Simulation summary

| formula | case | functional | result |
|---|---|---|---|
| gas-phase reaction WF6 + SiH3NHSiH3 → W(N(SiH3)2)F5 + HF | second reactant: a molecular model of an imide bridge; surface modeled: silicon nitride | ωB97M-V//ωB97X-D3(BJ) | Eckart transmission coefficient for the highest-energy transition state at 100 °C 1; Eckart transmission coefficient for the highest-energy transition state at 200 °C 1; Eckart transmission coefficient for the highest-energy transition state at 300 °C 1; Eckart transmission coefficient for the highest-energy transition state at 400 °C 1 |
| vapor-phase conversion of RhCl(PF3) into Rh(C2H5)ClI(PF3) via CH3CH2I oxidative addition | - | ωB97M-V//ωB97X-D3(BJ) | Eckart tunnelling factor κ for the highest singlet-path TS at 100 °C 1; Eckart tunnelling factor κ for the highest singlet-path TS at 200 °C 1; Eckart tunnelling factor κ for the highest singlet-path TS at 300 °C 1; Eckart tunnelling factor κ for the highest singlet-path TS at 400 °C 1 |